Within DFT (r2SCAN), chalcopyrite CdSiAs2 (I-42d) is found to have a lowest zone-centre optic mode frequency (negative when imaginary) of 51.04 cm^-1. In₃GaSe₂S₂ (P3m1, #156) was studied in PET-MAD-S 1.6+D3(BJ) (machine-learned potential), where its lowest zone-centre optic mode frequency (negative when imaginary) equals 20.25 cm^-1. Within PET-MAD-S 1.6 (machine-learned potential), PdAl2 (Fm-3m) is found to have a lowest zone-centre optic mode frequency (negative when imaginary) of 233.2 cm^-1. NbFeP (F4̄3m, #216) was studied in PET-OMat-S (machine-learned potential), where its lowest zone-centre optic mode frequency (negative when imaginary) equals 283.6 cm^-1. TlSbHf₂O₆ (Amm2, #38) was studied in MACE-MPA-0 (machine-learned potential), where its lowest zone-centre optic mode frequency (negative when imaginary) equals -53.46 cm^-1. ordered Sn₀.₅Si₀.₅O₂ (Cmmm, #65) (+1% (010) biaxial strain) was studied in DFT (PBEsol), where its lowest zone-centre optic mode frequency (negative when imaginary) equals 151.4 cm^-1. Within DFT (PBE), Ga₂AlSb₃ (P3m1, #156) is found to have a lowest zone-centre optic mode frequency (negative when imaginary) of 40.84 cm^-1. ordered Si₀.₅Ge₀.₅ (R3̄m, #166) (-1.5% (112̄0) biaxial strain, out-of-plane dimension fixed) was studied in MACE-MPA-0 (machine-learned potential), where its lowest zone-centre optic mode frequency (negative when imaginary) equals 80.89 cm^-1.